Simulation summary

Ga5AlAs6 (#8), Sn substitutional on Ga (Sn_Ga) (site 3 of 3), x_Sn = 20% by DFT (LDA) => computed energy gap between occupied and unoccupied states 0.000 eV
Na5InSe2S2 (P21) by MACE-MPA-0 (machine-learned potential) => vt (polycrystal) 1.790 km s⁻¹, Debye temperature (elastic) 201.9 K
Co3Pt (Pm-3m), (111) surface, 8.3 Å film by DFT-PBEsol => γ_surf 2.20 J/m2
SnGe (#69) by SevenNet-0 (machine-learned potential) => volume per atom 24.1 Å³ per atom
Zn2SiO4 phase II, neutral vacancy on the Zn sublattice (V_Zn), 28-atom host supercell by DFT-r2SCAN (remark: doubtful) => M_tot per cell 2 μ_B
B2 FeCo (Pm-3m) by DFT-PBE => density 8.308 g/cc, nearest-neighbor distance averaged over all atoms 2.461 Å, average distance from Fe to its 8 nearest neighbors 2.461 Å, average distance from Co to its 8 nearest neighbors 2.461 Å [expt.: density 8.2 g/cm³ (wairauite)]
InAlAsSb (#156), neutral vacancy on the In sublattice (V_In), 36-atom simulation cell, with respect to the elemental phases by SCAN (remark: doubtful: it includes the strain energy of another functional's geometry) => energy of formation 3.51 eV
TiH2, film with its surfaces parallel to the (101) planes, thickness: approx. 8 Å by revPBE => work function 3.94 eV
InSbTe3 (#12) by DFT (LDA) (remark: doubtful) => electronic density of states near the Fermi level (within about 0.2 eV) 0.237 states/eV per atom
WMoSeTe3 (P3m1) by DFT-PBEsol => computed largest Eg near the Fermi energy 0.617 eV, computed energy gap between occupied and unoccupied states 0.617 eV
AlInGa6P2As6 (#8) by PET-OMat-S (machine-learned potential) => K0 61 GPa
Bi2Te3 (#166), nanosheet, layer count 3 by HSE06@PBE => ionization potential (IP) 5.03 eV [expt.: Bi2Te3 (R-3m): ionisation energy 5.3 eV (photoemission threshold)]
LiRhAl2 (#139), +2% biaxial strain in the (001) plane by DFT-r2SCAN => electronic density of states near the Fermi level (within about 0.4 eV) 0.358 states/eV per atom
Ge6SiC (P3m1), (11-20) surface, 9.6 Å film by DFT-PBE => electron affinity (EA) 4.39 eV
InAl4Sb5 (#160), (11-20) face, slab thickness = 8.9 Å by DFT-r2SCAN (remark: doubtful: it includes the strain energy of another functional's geometry) => γ_surf 0.57 J/m2
In2Ga2AlAs5 (#160), (11-20) face, slab thickness = 6.2 Å by r²SCAN+D3(BJ)-ATM (remark: doubtful: it includes the strain energy of another functional's geometry) => γ_surf 0.78 J/m2
In (Cmce), (001) surface, 10.1 Å film by DFT-PBE (remark: doubtful) => electronic density of states near the Fermi level (within about 0.2 eV) 0.471 states/eV per atom
orthorhombic NiGe, (010) face, slab thickness = 5.2 Å by DFT (LDA) => γ_surf 1.86 J/m2
Al2Ga4P3As3 (#8) by DFT-PBE => average distance from Ga to its 4 nearest neighbors 2.437 Å, average distance from Al to its 4 nearest neighbors 2.430 Å
Sc2Ga2SiO8 (#12) by SevenNet-0 (machine-learned potential) => Voigt–Reuss–Hill shear modulus 54.55 GPa, Young's modulus E in the Hill approximation 145.9 GPa, νH 0.337, longitudinal acoustic velocity (polycrystalline average) 7.035 km s⁻¹, vt (polycrystal) 3.488 km s⁻¹, Debye temperature (elastic) 524.4 K
Cd2As2O7, film with its surfaces parallel to the (110) planes, thickness of about 11 Å, with substitution of the outermost O by Se by DFT-r2SCAN => electron affinity (EA) 4.57 eV
CdSe (Fm-3m) by WC (remark: doubtful) => electronic density of states near the Fermi level (within about 0.4 eV) 0.193 states/eV per atom
BaPbTi2O6 (#44) by r²SCAN+rVV10 => computed band gap 2.57 eV
Ba2SrZr3O9 (#123), La substitutional on Ba (La_Ba), 1 of 4 replaced by DFT-PBE => a-axis length 4.205 Å, c-axis lattice parameter 12.64 Å, avg. dopant–NN distance (12 neighbors) 2.931 Å, per-atom volume change ΔV/V0 -0.062 %